Within r2SCAN+rVV10, rock-salt MgO(100) on an orthorhombic KO(010) substrate is found to have a work of separation of 0.369 J/m2, a minimum distance across the interface d_min of 2.27 Å and a dipole potential step across the interface of 1.65 eV.

Within r2SCAN+rVV10, wurtzite-type ZnO(112̄0) with a Mo(110) overlayer (remark: this method failed a lab check: a work of adhesion's change between two substrates) is found to have a work of separation of 2.41 J/m2, a work of adhesion (limited to the metal's work of cohesion) of 2.41 J/m2 and a contact angle of 107 degrees.